Simulation summary

We ran DFT (r2SCAN) on tetragonal MoTa2Hf [P4/mmm, No. 123] and found that its 5d orbital population per Hf atom (occupied states) is 3.1, its occupied Hf 5d band centre relative to EF is -1.60 eV, its 5d orbital population per Ta atom (occupied states) is 3.9, its occupied Ta 5d band centre relative to EF is -1.87 eV, its 4d orbital population per Mo atom (occupied states) is 5.4 and its occupied Mo 4d band centre relative to EF is -2.10 eV.
We ran DFT (r2SCAN) on cubic AlWV6 [Pm-3, No. 200] and found that its reflectivity (450 nm) is 57 %, its reflectivity (550 nm) is 60 %, its reflectivity (633 nm) is 64 % and its reflectivity (650 nm) is 65 %.